Q: What does r2SCAN give for AlBaMg in #62?
A: The unsigned quadrupole coupling constant (QCC) of Mg is 0.489 MHz, the highest ν_NQR(Mg) is 0.131 MHz, the EFG V_zz (Al) is 0.51 ×10²¹ V/m², the (V_xx − V_yy)/V_zz at the Al site is 0.42, the unsigned quadrupole coupling constant (QCC) of Al is 1.80 MHz and the highest ν_NQR(Al) is 0.523 MHz.

Task: estimate the r2SCAN+rVV10 shifted to the HSE06 gap result for Cl6CsHoSn in #149 (remark: 4f levels left out).
Answer: threshold energy for direct absorption of 1 per micrometer 4.86 eV, calculated absorption onset relative to the band gap 0.04 eV, threshold energy for direct absorption of 10 per micrometer 4.92 eV, α at 589 nm (direct transitions only) 0.00 per μm and ideal solar cell efficiency η (thickness L = 0.5 μm, direct absorption) 0.0 %